{"formula": "Al1 Ga2 Sb3", "sg": "No. 119", "xc": "GW (G₀W₀@PBE)", "calculated Eg^dir [eV]": 1.066}
{"formula": "GeZrO3", "sg": "Amm2", "xc": "r2SCAN meta-GGA", "calculated energy gap [eV]": 2.81}
{"formula": "ordered TaAs1.5P0.5", "sg": "No. 8", "case": "under uniaxial strain of -2% in the [001] direction", "xc": "DFT (PBEsol)", "remark": "without LO-TO splitting", "highest Γ-point phonon frequency [cm-1]": 354}
{"formula": "Al2 Bi1 La1 O6", "sg": "No. 155", "case": "external pressure of 7.5 GPa", "xc": "DFT (PBEsol)", "CBM effective mass [m₀]": 0.30}
{"formula": "Cr1 Fe1 O3", "sg": "No. 155", "case": "+2.25% biaxial strain in (11-20), no Poisson relaxation", "xc": "PW91", "largest local spin magnetic moment μ_spin [μB]": 3.846}
{"formula": "NiAl2", "sg": "Immm", "case": "-1.6% biaxial strain in the (001) plane", "xc": "DFT (PBEsol)", "DOS within ~0.2 eV of EF [states/eV per atom]": 0.283, "mean carrier speed at the Fermi energy [10⁵ m/s]": 7.466, "strain energy per atom [meV/atom]": 2.692, "avg. in-plane stress (+ = tension) [GPa]": -1.919}
{"formula": "Cu2 Ni1 Zn1", "sg": "No. 123", "case": "external pressure of 4.5 GPa", "xc": "DFT (PBEsol)", "DOS within ~0.2 eV of EF [states/eV per atom]": 0.273, "mean carrier speed at the Fermi energy [10⁵ m/s]": 6.452, "Drude plasma energy ħω_p averaged over directions [eV]": 5.980, "Drude plasma frequency for light polarized in the basal plane [eV]": 6.597, "ωp ∥ c [eV]": 4.501, "mean ρ0 × λ over crystal directions [10⁻¹⁶ Ω m²]": 11.07}
{"formula": "Ga1 N3 Sc1 Y1", "sg": "No. 156", "case": "ε_biax = -1% in the (0001) plane", "xc": "DFT (PBE)", "strain component in the direction normal to (0001) [%]": 0.486}
{"formula": "ordered ZnSe0.5Te0.5", "sg": "No. 156", "case": "ε_biax = -1% in the (11-20) plane", "xc": "DFT (PBEsol)", "calculated energy gap [eV]": 0.48, "experiment": "unstrained ZnSe0.5Te0.5 (alloy, F-43m): band gap = 2.3 eV"}
{"formula": "Co1 Cu1 Ni2", "sg": "No. 160", "case": "under uniaxial strain of +2.4% in the [11-20] direction", "xc": "r2SCAN+rVV10", "net spin moment [μB/atom]": 0.79}
{"formula": "Al1 In1 O3", "sg": "No. 155", "case": "ε_biax = +2% in the (10-10) plane", "xc": "DFT (PBEsol)", "volume per atom [Å³ per atom]": 10.8}
{"formula": "Ag1 Mn1", "sg": "No. 221", "xc": "DFT (PBE)", "remark": "not the ground state", "net spin moment [μB/atom]": 2.09}
{"formula": "C1 Hf4 N4 Ti1", "sg": "No. 160", "case": "ε_biax = -4.5% in the (0001) plane", "xc": "DFT (PBE)", "DOS within ~0.2 eV of EF [states/eV per atom]": 0.274}
{"formula": "B2 MgAg", "case": "external pressure of 6 GPa", "xc": "PBEsol+D3(BJ)", "DOS within ~0.2 eV of EF [states/eV per atom]": 0.252, "mean carrier speed at the Fermi energy [10⁵ m/s]": 13.55}
{"formula": "Mn1 O6 Sr2 Ti1", "sg": "No. 123", "xc": "DFT-LDA", "remark": "not the ground state", "volume per atom [Å³ per atom]": 11.0}
{"formula": "Al1 Ga1 In2 O6", "sg": "No. 8", "xc": "MACE-MPA-0 (machine-learned potential)", "frequency of the lowest Γ-point optical mode (negative values denote imaginary frequencies) [cm-1]": 75.31}
{"formula": "Al3P2As", "sg": "Imm2", "case": "on the lattice of Ga3P2As", "xc": "DFT (PBEsol)", "remark": "without LO-TO splitting", "highest Γ-point phonon frequency [cm-1]": 441}
{"formula": "PtPdSi2", "sg": "P21/m", "case": "-2% biaxial strain in the (010) plane", "xc": "DFT (PBEsol)", "remark": "without LO-TO splitting", "highest Γ-point phonon frequency [cm-1]": 400}
{"formula": "Ga3AsP2O12", "sg": "C2", "case": "-0.8% biaxial strain in the (100) plane", "xc": "DFT (PBEsol)", "volume per atom [Å³ per atom]": 13.1}
{"formula": "Cd2 Hg1 S2 Se1", "sg": "No. 156", "case": "[0001]–[11-20] shear strain: +1.5%", "xc": "CHGNet 0.3.0 (machine-learned potential)", "strain energy per atom [meV/atom]": 0.118, "tangential stress [GPa]": 0.090}
{"formula": "rutile TiO2", "sg": "P42/mnm", "xc": "MACE-MPA-0 (machine-learned potential)", "GH [GPa]": 103.6, "Hill-averaged Young's modulus [GPa]": 264.8, "ΔE relative to C2/m [meV/atom]": 34.53, "Poisson's ratio from the Hill-averaged bulk and shear moduli": 0.278, "experiment": "shear modulus = 113.1 GPa (rutile), Young's modulus = 282 GPa (rutile, polycrystal, 298 K), Poisson's ratio = 0.28 (rutile)"}
{"formula": "GeHfO4", "sg": "P312", "xc": "DFT (PBEsol)", "formation enthalpy [eV atom⁻¹]": -2.50}
{"formula": "In3GaP4", "sg": "I-43m", "xc": "DFT (PBEsol)", "frequency of the lowest Γ-point optical mode (negative values denote imaginary frequencies) [cm-1]": 34.82}
{"formula": "S1 Zn1", "sg": "No. 216", "case": "in the unit cell of ZnSe", "xc": "GW (G₀W₀@PBEsol)", "calculated Eg^dir [eV]": 2.556, "experiment": "unstrained S1 Zn1 (zinc blende, F-43m): band gap = 3.68 eV (direct, bulk)"}